When the (100) surface of Mn2ZrGe2 (I4/mmm) (5.6 Å film) is calculated with LDA, the magnetization M is 1.39 μB/atom.
When CdCoO$_2$ (P4/mmm) is calculated with AM05, the magnetization M is 0.75 μB/atom.